Simulation summary

We ran r²SCAN+U on alpha-quartz silica and found that its magnetic moment per atom is 0.0 μB/atom. When CaC2O4 (Pmna) is calculated with DFT (r2SCAN), the crystal density is 1.95 g/cm3, the energy above the lowest-energy combination of other phases is 70 meV per atom and the E_coh is 6.06 eV/atom. We ran DFT (r2SCAN) on CoFe6Ge (P4/mmm, #123) and found that its crystal density is 8.16 g/cm3, its energy above the lowest-energy combination of other phases is 31 meV per atom, its E_coh is 4.65 eV/atom and its DOS at the Fermi level is 0.56 per eV per atom. When Tl7Hg2 (P-3m1, #164) is calculated with r²SCAN+rVV10, the E_f is 0.0 eV/atom. When ScAsO3 (Pnma) is calculated with DFT (r2SCAN), the E_f is -2.5 eV/atom. When the (0001) surface of Ni2ZnSn2 (P-3m1) is calculated with RPBE, the E_ads of CO (RPBE) is -0.61 eV. When AlTlS2 (C2/c, #15) is calculated with DFT (r2SCAN), the crystal density is 4.89 g/cm3, the energy above the lowest-energy combination of other phases is -50 meV per atom and the E_coh is 3.95 eV/atom. We ran DFT (r2SCAN) on Ni23Y6 (R3m, #160) (remark: the magnetic order is undecided) and found that its maximum local magnetic moment is 0.49 Bohr magnetons, its volume magnetization μ0M is 0.19 T, its absolute DOS spin polarization at EF is 40 % and its energy by which FM order is favored over the best competing order is 0.0 meV per magnetic atom.